Simulation summary

AlZr4S8 in F-43m / HSE06 / magnitude of the largest Zr magnetic moment within atomic spheres 0.20 Bohr magnetons
CrAg2Au8 in P-1 / r²SCAN / average QTAIM charge of Cr 1.01 e / average QTAIM charge of Ag 0.25 e / average QTAIM charge of Au -0.19 e
PdCuGa in C2/m / r²SCAN / imaginary part of the interband dielectric function at 0.5 eV 48 / imaginary part of the interband dielectric function at 0.75 eV 29 / imaginary part of the interband dielectric function at 1 eV 23 / imaginary part of the interband dielectric function at 1.25 eV 15 / imaginary part of the interband dielectric function at 1.5 eV 11 / imaginary part of the interband dielectric function at 2 eV 11
La₆YAg₂ in C2/m / r²SCAN / stiffness coefficient c46 -0.9 GPa
antiperovskite Lu₃InN in Pm3̄m / r²SCAN / avg. Bader vol. (Lu) 16.3 Å3 / avg. Bader vol. (In) 37.8 Å3 / avg. Bader vol. (N) 14.3 Å3
NbPtGa in P6₃/mmc / r²SCAN / Drude plasma frequency 5.30 eV / RMS Fermi velocity 5.48 ×10⁵ m/s / ρ0 × λ 9.93 ×10⁻¹⁶ Ω m² / smallest principal plasma frequency 3.90 eV / ħω_p (max) 7.34 eV / resistivity scaling figure of merit ρλ for the best axis 5.58 ×10⁻¹⁶ Ω m²
RbMn₄(PO₄)₃ in Pnnm / HSE06 / theoretical minimum direct band gap 4.85 eV
Sr₆Ag₃Ge₅ in Cm / r²SCAN / atomic volume 27 Å3/atom
alpha-Bi₂Sn₂O₇ in Cc / r²SCAN / energy offset between the first and second valence bands 0.00 eV
K₂TlInSe₄ in I4̄ / r2SCAN+rVV10 / centre of gravity of the occupied In 5s states with respect to the top of the valence band -5.89 eV / number of electrons in occupied 5p states per In atom 1.6 / number of electrons in occupied 4p states per Se atom 4.7 / centre of gravity of the occupied Se 4p states with respect to the top of the valence band -1.68 eV
CdSb₂Se₄ in C2/m / r²SCAN / r2SCAN band gap without spin-orbit coupling 0.73 eV
Ti₄AuInN₂ in P6̄m2 / r²SCAN / number of electrons in occupied 5p states per In atom 2.3 / band center ε_5p − EF of occupied In states -3.30 eV / number of electrons in occupied 2p states per N atom 4.1 / band center ε_2p − EF of occupied N states -5.65 eV
ScMoAl in Amm2 / r²SCAN / spectral extent of optical hyperbolicity 0.00 eV / mean ε2 over 800–2500 nm (interband only, no Drude term) 45
Ag₂AlTeSe₄ in P1 / r2SCAN+rVV10 (remark: metallic, and in good metals electrons carry most of the heat) / B/G 2.23 / longitudinal wave speed cL 2.58 km s⁻¹ / S-wave velocity VS 1.36 km s⁻¹ / mean acoustic wave velocity 1.52 km s⁻¹ / Debye temperature (ΘD) 154 K / κ_min 0.34 W/(m K)
SrPd₃B in I4mm / r²SCAN / number of electrons in occupied 4d states per Pd atom 9.3 / band center ε_4d − EF of occupied Pd states -3.16 eV / number of electrons in occupied 2p states per B atom 2.4 / band center ε_2p − EF of occupied B states -3.85 eV
TiI₂Cl in Amm2 / r2SCAN+U+rVV10 / atomic volume 34 Å3/atom